compound, space group, case, theory, remark, result
"CoH(PF2)(PF3)2(a) → CoH(PF3)2(a) + PF2(a), CoAl(110), Al/Co termination", -, -, harmonic transition-state theory on RPBE//rev-vdW-DF2, the program warned about an electronic state, "log₁₀ of the forward rate constant kf (s⁻¹) at 200 °C 7.3; log₁₀ of the forward rate constant kf (s⁻¹) at 300 °C 8.3; log₁₀ of the forward rate constant kf (s⁻¹) at 400 °C 9.0; log10 of the reverse rate constant in s⁻¹ at 300 °C, per site at unit coverages 6.5"
"Si2H6 adsorbed on hydroxylated α-Al2O3(0001), with 15.3 bridging OH per nm²", -, "coverage 0.73 per nm², intact", RPBE-D3//r2SCAN+rVV10, not checked against measurements, "adsorption energy, negative when adsorption is favourable -0.42 eV"
SiO2 on Si0.5Ge0.5(001) with the in-plane lattice parameter of the Si0.5Ge0.5 fixed to that of Si, -, "Si dangling bond (backed by two Si and one Ge, a model of the Pb1 centre) near the interface, 1.0 Å into the Si0.5Ge0.5 from interface 1, total charge 0, reaction: Si• + H2 → Si-H + H", r2SCAN, one path at one site in one model; only H's modes are counted; the same calculation in HSE06 missed its lab check, "ZPE correction to Ea,fwd with ordinary hydrogen (protium) -0.129 eV; zero-point correction to the forward migration or reaction barrier for ²H -0.092 eV; ZPE correction to the reverse activation energy (H) 0.009 eV; zero-point contribution to the barrier of the back reaction with deuterium 0.006 eV; reaction ZPE change, products minus reactants, with ¹H -0.138 eV; ZPE correction to the reaction energy (D) -0.098 eV"
α-cristobalite SiO2(101) with 4.9 single silanols per nm², -, "F atom (in F4HW; bonded to W; accepting an H bond from O; one of 4 alike) of the adsorbed product of the step O-WF5* + Si2H6 → O-WHF4* + SiH2(SiH3)F (earlier: WF6 binds at O-H and loses F as HF), coverage 0.61 per nm²", PBEsol ΔSCF on r2SCAN+rVV10 geometries, "not checked against measurements; the product may have lower forms; less sure, as electrons probably drifted into a level that the hole pulls down", F 1s binding energy minus that of F bonded to W in gaseous WF6 -2.39 eV
organosilicate glass (SiCOH) with CH2 as a quarter of its bridges (modelled as Si32C16O48H32), -, "reaction Si-O + NH3 → Si-NH2 + H-O of one molecule with one Si-O bond, at one 1.62 Å bond picked as typical, with the attacked Si bonded to 4 O, and the leaving O to 2 Si at an angle of 144° to the bond", r2SCAN+rVV10, the glass is a bond-switching model, ZPE correction to the energy of the unreacted molecule next to the bond (relative to the free gas and bare glass) 0.06 eV; zero-point energy correction to the transition-state energy relative to the free gas and the empty glass 0.04 eV; ZPE(products) − ZPE(free reactant molecule) − ZPE(empty glass) 0.09 eV
clean tungsten (110) surface, -, "reaction HfCp(NMe2)3 → C11H22HfN3* + H* (by C-H scission; HfCp(NMe2)3 = (cyclopentadienyl)tris(dimethylamido)hafnium) at a full inhibitor layer of ethanethiol (bound by EtSH → C2H5S* + ½ H2; 6.1 per nm²), cell footprint 1.48 nm²", r2SCAN+rVV10, "not checked against measurements; a product has no bond to the surface, and might desorb", energy change of reaction from isolated reactants to adsorbed products 0.48 eV
zincblende AlAs, "F-43m, no. 216", "vacancy–carbon complex (V(As)–C(As)), lowest formation energy configuration for each q", HSE06, not checked against measurements, "defect relaxation volume in charge state +2 at EF = E_VBM -12.3 Å^3; relaxation volume of the defect with charge +2, electron chemical potential at the CBM -19.2 Å^3; lowest (most negative or least positive) strain derivative of the formation energy among defect orientations, (001) biaxial tension, charge state +2, Fermi level at the valence band maximum 23 meV/%; largest (most positive) strain derivative of the formation energy among defect orientations, (001) biaxial tension, charge state +2, Fermi level at the valence band maximum 80 meV/%; rate of change of the formation energy with uniaxial-stress tensile strain along [110], q = +2, Fermi energy at the valence band edge, lowest value over orientations -11 meV/%; maximum strain derivative of the defect formation energy over orientations, uniaxial tension along [110], charge state +2, Fermi level at the VBM 41 meV/%"
zincblende SiGe, -, "fluorine–vacancy complex (F(i)–V(Si)), alloy with ordered site occupancy, spin-only moment 0 μ_B at charge state +1, 1 μ_B at charge state 0", DD-r2SCAN + one-dimensional multiphonon theory with HSE06 coupling, "the same atoms are lower as another defect; the carrier changes its orbital on the way; from an extrapolated curve; other routes probably dominate; such values missed their lab check badly, and real capture can be far faster", "direct multiphonon electron capture cross-section at 300 K, charge state +1 2.8e-24 cm²"
amorphous Si2N2O with one added Al atom, -, "cell average, taking the minimum-energy configuration from each cell", r2SCAN+rVV10 on r2SCAN geometries, not checked against measurements; a learned potential made the glass; charge or spin leaves the guest in some cells; the guest binds to a flaw of the glass in some cells, (+/0) thermodynamic transition level above the valence band edge 2.02 eV
SiO2/GaN (polar faces), -, "interstitial H (charge -1; 5.2 Å into the GaN from the interface at the Ga face (0001) of GaN; nearest its centre are H at 0.0 Å, Ga at 1.8 Å and Ga at 1.8 Å) in a stack", PBEsol on HSE06 geometries, atoms' shifts narrowly missed their lab check; one small model of the interface, "defect-induced Ga 2p BE shift in the initial-state approximation (one atom, 3.7 Å from the defect center) -0.40 eV; initial-state ΔBE(Ga 2p) due to the defect (avg. of 3 atoms, 3.8 Å from defect center) -0.40 eV"
diamond cubic Si, "Fd-3m, no. 227", "nitrogen–germanium complex (N(i)–Ge(Si)), charge 0, spin 1/2, about Cs symmetry, nucleus: Si with 4 Si at 2.36 to 2.45 Å, 5.67 Å from the atom with the most spin", PBEsol on HSE06 geometries, -, N↑ − N↓ in the atom's Voronoi cell 0.051 electrons
"In2O3 (cubic, Ia-3) with a substitutional Al content of 9.5×10²⁰/cm³ (3.12% of In lattice sites)", -, "ordered neutral dopants, site CN = 6 (O neighbors), undoped-host lattice (r2SCAN), site sym. -3, w/o SOC", LAK on r2SCAN geometries, "not checked against measurements; another form is close in energy, and other methods may prefer it", "CB group velocity divided by that of the pristine host, corrected for supercell folding and taken at the level one electron per impurity atom would reach 0.99; unfolded CB spectral weight at EF assuming 1 e⁻ per dopant 99 %; Al-derived fraction of the conduction band (CB) at the nominal Fermi level for one electron per impurity 0.5 %; projected weight of the undoped conduction band on the atom to be replaced, at the level one electron per dopant would reach 1.8 %"
gas-phase reaction AlCl2(NHiPr) → AlHCl2 + HN=CMe2, -, -, PBE0-D3(BJ), -, "transition-state imaginary wavenumber (magnitude) 568 cm^-1; length of the C-H bond being cleaved at the first-order saddle point 1.738 Å; length of the Al-N bond being cleaved at the first-order saddle point 1.898 Å; dTS(Al-H), forming bond 1.679 Å"
"La,Ge-codoped polar orthorhombic (Pca2_1) Hf0.5Zr0.5O2 with La on 6.25% and Ge on 3.12% of the cation sites and compensating vacancies on 1.56% of the O sites", -, "zero stress, single Zr15Hf14La2GeO63 SQS, single domain, axis 1 ∥ long axis, axis 3 ∥ P (fluorite reference)", PBEsol, not checked against measurements, stiffness coefficient C44 74 GPa; stiffness coefficient C55 67 GPa; stiffness coefficient C66 101 GPa
"tellurium-doped Hf0.5Zr0.5O2 in the polar Pca2_1 phase, Te on 12.5% of cation sites", -, "zero stress, single Hf14Zr14Te4O64 SQS, single domain, axis 1 ∥ long axis, axis 3 ∥ P (fluorite reference)", PBEsol, not checked against measurements, e31 -1.53 C m⁻²; e32 -1.19 C m⁻²; e15 -0.38 C m⁻²; e24 0.62 C m⁻²
gas-phase reaction MoO2(Me-amd)2 + H2 → MoO2H(Me-amd) + HMe-amd, -, "Me-amd: N,N'-dimethylacetamidinato", transition-state theory on ωB97M(2)//PBE0-D3(BJ), not checked against measurements, log10 of the rate per molecule in s⁻¹ at a co-reactant partial pressure of 100 Pa and 200 °C -9.7; log10 of the rate per molecule in s⁻¹ at a co-reactant partial pressure of 100 Pa and 300 °C -7.4; log10 of the rate per molecule in s⁻¹ at a co-reactant partial pressure of 100 Pa and 400 °C -5.8